DFT results

crystal, system, functional, remark, TS distance between the H and Ge atoms that become bonded [Å], d(Ge–H) at the TS (bond cleaved) [Å], lower bound on the TS imaginary frequency [cm-1]
otherwise bare Si(001)-2×1 with a single-atomic-layer Ge termination, "reaction GeH2* → GeH* + H* (decomposition of an adsorbed fragment; the group's H moves to a surface Ge atom that is bonded to its site) bridging neighbouring atoms of two dimers in one row (Ge and Ge), cell cross-section 2.36 nm² parallel to the surface", r2SCAN+rVV10, the reference surface relaxed to a lower form, 1.76, 1.92, 668